Computed values

Task: estimate the r²SCAN+rVV10 result for Im-3m W(111) on Fm-3m Cu(111).
Answer: W_sep 3.80 J/m², shortest film–substrate distance 2.39 angstrom and Φ(W) − Φ(Cu) -0.646 eV

Task: estimate the r²SCAN+rVV10 result for Fm-3m CaO(100) on Pm-3m BaSnO3(100).
Answer: W_sep 1.21 J/m², shortest film–substrate distance 2.16 angstrom and dipole-induced potential shift at the interface -1.40 eV